[DFT (r2SCAN)] intermetallic Ta5Fe4Ru in P4/mmm: elastic constant C11 = 354 GPa, elastic constant C12 = 155 GPa, elastic constant C13 = 159 GPa, elastic constant C33 = 341 GPa, elastic constant C44 = 77.6 GPa, elastic constant C66 = 80.7 GPa
[r2SCAN+U] sodium cerium neptunium bromide (Na2CeNpBr8) in P-1: calculated minimum direct band gap = 1.45 eV, calculated E_gap with SO coupling = 1.18 eV
[DFT (r2SCAN)] sodium nickel phosphide (NaNi4P3) in P4/mmm: real part of the dielectric constant at a wavelength of 633 nm = -4.8, imaginary part of the relative permittivity at 633 nm = 8.5
[r2SCAN+rVV10] ZnBr2·2H2O in Immm: ρ_calc = 3.20 g/cm³
[DFT (r2SCAN)] intermetallic Cr3Rh4Ir in I4/mmm: Cr 3d orbital occupancy per atom = 4.9, occupied Cr 3d band centre relative to E_F = -2.04 eV, Rh 4d orbital occupancy per atom = 8.2, occupied Rh 4d band centre relative to E_F = -3.00 eV, Ir 5d orbital occupancy per atom = 7.8, occupied Ir 5d band centre relative to E_F = -3.55 eV
[DFT (r2SCAN)] intermetallic Sr4Pt2Al3 in C2/m: ε_2^inter(0.5 eV) = 64, ε_2^inter(0.75 eV) = 45, ε_2^inter(1 eV) = 33, ε_2^inter(1.25 eV) = 22, ε_2^inter(1.5 eV) = 18, ε_2^inter(2 eV) = 11
[DFT (r2SCAN)] intermetallic VCo2Rh in P4/mmm: E_form = -0.18 eV/atom
[r2SCAN+rVV10 shifted to the HSE06 gap] lithium silver neptunium chloride (Li2AgNpCl8) in P-1: long-wavelength refractive index = 1.94, ion-clamped dielectric constant = 3.78, n at 589 nm = 1.47, Δn (long-wavelength limit) = 0.276, birefringence (λ = 589 nm) = 0.979, direct absorption edge (α = 1 μm⁻¹) = 1.79 eV
[DFT (r2SCAN)] intermetallic ZrMnPt2 in I4/mmm: ε_2^inter(3 eV) = 15, ε_2^inter(5 eV) = 12
[DFT (r2SCAN)] ordered ZnGa1.5Al0.5 in P21/m: aluminum electric field gradient (V_zz) = 0.90 ×10²¹ V/m², aluminum electric field gradient (EFG) asymmetry parameter = 0.44, absolute value of the nuclear quadrupole coupling constant of aluminum = 3.18 MHz, maximum aluminum nuclear quadrupole resonance (NQR) frequency = 0.921 MHz
[DFT (r2SCAN)] intermetallic LaFeZn11 in C2/m: E_form = -0.17 eV/atom
[DFT (r2SCAN)] C14H8Cl2 in P-1: r2SCAN gap without SOC = 1.72 eV